According to r2SCAN+rVV10, a tetragonal CuBSe2(101)/cubic SrO(100) junction, lattice match 2 has a work of separation (WoS) of 0.712 J/m^2, a shortest interfacial contact distance of 1.82 angstrom and a potential step due to the interface dipole of 1.72 eV. At the HSE06 level, chalcopyrite GaAlAs2 shows a theoretical min. direct gap of 2.07 eV and a theoretical E_g^SOC of 1.95 eV. According to r²SCAN, CdSe(10-10) contacted by Mo has an interfacial energy of 1.16 J/m^2. According to r²SCAN, cubic Pb2Y2O7 in Fd-3m, cubic has a magnetic moment of 0.00 Bohr magnetons per atom. According to r2SCAN+rVV10, a tetragonal Ca2ZnN2(001)/tetragonal InGaAs2(100) [zincblende (110)] junction has a work of separation (WoS) of 0.730 J/m^2, a shortest interfacial contact distance of 2.26 angstrom and a potential step due to the interface dipole of -2.34 eV. According to r2SCAN+rVV10 with HSE06 band edges, Cmcm InVO4(010) on C2/c Y2GeO5(20-1) has a VBO (InVO4 − Y2GeO5) of -1.06 eV and a CBO (InVO4 − Y2GeO5) of -2.27 eV. According to r²SCAN, AlW on amorphous HfSiO4 (remark: a learned potential made the glass; this method failed a lab check: effective work function on HfO₂) has an EWF of 3.99 eV. According to r2SCAN+rVV10, an orthorhombic V2C(110)/tetragonal PtS(101) junction has a shortest interfacial contact distance of 2.20 angstrom and a potential step due to the interface dipole of -1.46 eV. At the r2SCAN+rVV10 with HSE06 band edges level, P4/mmm BaNb4O6(001) on P4/nmm LaOF(001) (remark: this method failed a lab check: a barrier's change between two metals on one substrate) shows an electron injection barrier of 3.00 eV and a hole injection barrier of 3.40 eV. According to r2SCAN+rVV10 with HSE06 band edges, a tetragonal Bi2MgO6(101)/monoclinic TaON(100) stack has a VBO (Bi2MgO6 − TaON) of -0.903 eV and a CBO (Bi2MgO6 − TaON) of -2.91 eV. According to r2SCAN+rVV10, a cubic YZn(110)/cubic BaO(100) junction, lattice match 2 (remark: this method failed a lab check: work of separation) has a work of separation (WoS) of 0.927 J/m^2. At the r2SCAN+rVV10 level, a rhombohedral Ba3Nb2O8(01-12)/orthorhombic SrCO3(001) junction, lattice match 2 shows a work of separation (WoS) of 0.795 J/m^2, a shortest interfacial contact distance of 2.37 angstrom and a potential step due to the interface dipole of 0.679 eV.